Calculated properties

| Compound | Space group | Case | Method | Remark | Result |
|---|---|---|---|---|---|
| layer-ordered wurtzite AlN with La on 25% of cation sites, all in every second (0001) cation layer | - | single-domain configuration, supercell of Al36La12N48, σ_ij = 0 for all components | r²SCAN+rVV10 | not checked against measurements | piezoelectric constant e33 0.68 C/m²; piezoelectric constant e31 -0.38 C/m²; piezoelectric constant e15 -0.67 C/m²; piezoelectric constant e31,f of a clamped film -0.62 C/m² |
| Ir3Si5 | P21/c, #14 | - | optB88-vdW//rev-vdW-DF2 | - | harmonic enthalpy of formation at 298 K -0.525 eV/atom |